PdF4 (palladium tetrafluoride) in Cmce, #64, sheet, layer count 3; DFT (LDA); density of states within about 0.2 eV of the Fermi energy 0.612 states/eV per atom
Cd5SSe3Te (11-20) surface in R3m, #160, slab thickness = 6.5 Å; DFT-r2SCAN; surface energy σ 0.36 J m⁻²
Fe4AsP3Se4 in P1, #1; MACE-MPA-0 (machine-learned potential); incompressibility 144 GPa
tetragonal PbTiO3 in P4mm, V substituting for Ti, 25% V; PBEsol+SOC; net spin magnetic moment per cell 0.994 μ_B; maximum local spin moment 0.889 μ_B; largest single-atom μ_orb (magnitude) 0.043 μ_B
AuBi2Te in R-3m, (11-20) surface, 4.2 Å film; SOGGA; surface energy σ 0.40 J m⁻²
Cu2Ti3CrS8 in R-3m, #166, Cr_{Ti}^{0}, vs. pure elements, 28 atoms/cell; DFT-r2SCAN (remark: not the ground state); E_form 1.44 eV
Ca3Ni4Si4 in I-43m, neutral Si vacancy, 33-atom cell; DFT (LDA); density of states within about 0.4 eV of the Fermi energy 0.519 states/eV per atom
ordered In0.125Al0.875P in Cm, #8; DFT-PBEsol; computed widest gap in the density of states around EF 0.908 eV; computed occupied-unoccupied gap 0.908 eV
CoAlCl6 in C2, #5; r²SCAN+rVV10; cell volume per atom 21.0 Å^3/atom
spinel cadmium indate in Fd-3m, #227; SCAN+rVV10; enthalpy of formation -1.74 eV/atom
PtAu3, (11-20) film, approx. thickness: 7 Å, orientation: {110} (parent cubic basis); vdW-DF3-opt1; work function Φ 5.29 eV
Yb2Co3NiSi4 in C222, #21; DFT-HSE06; density of states within about 0.4 eV of the Fermi energy 0.352 states/eV per atom